Q: What does PBE give for lithium barium palladium hydride (LiBaPdH3) [No. 194]?
A: The static permittivity is 15.5.

Task: estimate the PBEsol result for a neutral Ir vacancy in IrPdGe [P4/nmm] (24-atom cell, from the pure elements) (remark: doubtful: the cell's symmetry or starting geometry may have kept it from a lower structure).
Answer: defect formation energy 0.51 eV

Q: What does revPBE give for yttrium scandium gallium oxide (YScGa2O6) [No. 146] (remark: doubtful)?
A: The hole mass (harmonic mean over directions) is 2.181 m_e.

Task: estimate the PBE result for intermetallic Fe4Ni [No. 12].
Answer: density of states within about 0.2 eV of the Fermi level 0.939 states/eV per atom, spin polarisation near the Fermi level -43.31 % and largest spin moment on one atom 2.547 μB

Task: estimate the LDA result for the (100) surface of CsNa3O2 [C2/m] (6.7 Å film).
Answer: electron affinity 1.15 eV

Q: What does r²SCAN give for Na2TeO3 (100) [No. 28] (thickness t = 21.2 Å)?
A: The calculated band gap is 2.90 eV.

Q: What does PET-OMat-S (machine-learned potential) give for yttrium lutetium nickel antimonide (Y3LuNi4Sb4) [No. 215]?
A: The volume is 21.1 Å³ per atom.

Q: What does PBE+D3(BJ) give for YNbSe4 [P2/m]?
A: The volume is 24.1 Å³ per atom.

Q: What does PBEsol give for a (0001) slab of sapphire (Al2O3) (thickness t = 8.7 Å)?
A: The ionization potential is 6.67 eV.

Task: estimate the MACE-MPA-0+D3(BJ) (machine-learned potential) result for neutral V(Cd) (site 2 of 2) in magnesium cadmium zinc oxide (MgCd2ZnO4) [No. 160] (32-atom supercell, referenced to the pure elements).
Answer: defect formation energy 4.17 eV

Task: estimate the HSE06@PBE result for Ga3PAs2 (10-10) [No. 186] (thickness t = 3.4 Å).
Answer: electron affinity 3.09 eV

Task: estimate the r²SCAN result for Ga(Al) in AlMoB MAB phase [No. 63] (25% Ga doping).
Answer: density of states within about 0.4 eV of the Fermi level 0.208 states/eV per atom